Computed values

Formula; Space group; System; Theory; Remark; Result
4H-SiC; P63mc; Al on Si's site next to Al on Si's site, in its lowest form at each charge; r²SCAN; not checked against measurements; "V_rel (q = -1, EF = VBM) 7.2 Å^3; charge-state -1 relaxation volume, Fermi level pinned to the conduction band edge 6.8 Å^3; linear strain dependence of the formation energy under in-plane biaxial tension on (001), defect charge -1, Fermi level pinned at the valence band edge -115 meV/%; dE_f/dε for uniaxial stress ∥ [100] (ε > 0 in tension, q = -1, EF = E_VBM, min. over orientations) -78 meV/%; maximum strain derivative of the defect formation energy over orientations, uniaxial tension along [100], charge state -1, Fermi level at the VBM 18 meV/%"
cubic CdTe; -; P-vacancy pair (PTe–VCd), charge -2, C3v symmetry, local vibrational mode: the 2nd highest of 2; r²SCAN; may lie within the host's longitudinal optical band; "fraction of the mode's kinetic energy localized on the defect's P atom 0.31; maximum kinetic energy distribution (KED) fraction among the 3 cadmium atoms 2.52 Å from the defect's phosphorus 0.15; 2nd highest kinetic energy distribution (KED) fraction among the 3 cadmium atoms 2.52 Å from the defect's phosphorus 0.15; kinetic energy fraction of the mode localised on the 3rd largest contributor of the 3 Cd neighbours at 2.52 Å from the defect P 0.15; vibration angle of the defect's P atom from a ⟨111⟩ direction 0 deg"
OH-terminated α-cristobalite SiO2(101), 4.9 single SiOH/nm²; -; "reaction O-SbI2* + H2O → O-SbI(OH)* + HI (co-reactant's ligand exchange; following O-H* + SbI3 → O-SbI2* + HI; the grafted Sb is bonded to one O of the surface), surface cell area 1.63 nm²"; HSE06-D3(BJ)//r²SCAN+rVV10; not checked against measurements; "reactant adsorption energy (negative if bound) -0.72 eV; energy change on going from the separated reactants to the separated products 0.76 eV; E(adsorbed products) − E(separated reactants), before desorption 0.41 eV; desorption energy of the gas-phase product 0.35 eV"
hafnon (HfSiO4); -; F-Si pair (FO–SiHf), charge 0, C1 symmetry, local vibrational mode: the only one, mainly a stretch of Si-F, in a phonon gap; HSE06 at r²SCAN's lattice; its lab check passed, but had no case like this; wave number within the harmonic approximation 825 cm^-1